First-principles data

compound & symmetry & case & theory & result \\
\hline
W2CoRh & Pmm2 & - & PET-OMat-S (machine-learned potential) & lowest optical-branch frequency at the BZ center (negative for an imaginary mode) 73.33 cm-1 \\
ordered Sn$_{0.2}$Ge$_{0.8}$ & Imma, No. 74 & -1.2% biaxial strain in the (100) plane & DFT-r2SCAN & lowest optical-branch frequency at the BZ center (negative for an imaginary mode) 51.01 cm-1 \\
Ba$_{2}$AsI & R3m, No. 160 & - & DFT-PBEsol & lowest optical-branch frequency at the BZ center (negative for an imaginary mode) 51.78 cm-1 \\
BaSeBr & Immm & - & PET-OMAD-S+D3(BJ) (machine-learned potential) & lowest optical-branch frequency at the BZ center (negative for an imaginary mode) 40.30 cm-1 \\
K$_{2}$SeI$_{4}$ & I4/mmm, No. 139 & - & PET-MAD-S 1.6+D3(BJ) (machine-learned potential) & lowest optical-branch frequency at the BZ center (negative for an imaginary mode) 37.57 cm-1 \\
ZnGeO$_{3}$ & Amm2, No. 38 & +2.4% uniaxial strain along [010] & DFT-PBEsol & lowest optical-branch frequency at the BZ center (negative for an imaginary mode) 75.16 cm-1; one-third of the trace of the high-frequency dielectric tensor 3.463; directionally averaged long-wavelength refractive index 1.861 \\
Pd$_{2}$Nb$_{3}$ & I4/mmm, No. 139 & - & DFT-r2SCAN & lowest optical-branch frequency at the BZ center (negative for an imaginary mode) 79.22 cm-1 \\
CoGe & P6/mmm, No. 191 & - & DFT-r2SCAN & lowest optical-branch frequency at the BZ center (negative for an imaginary mode) -126.5 cm-1 \\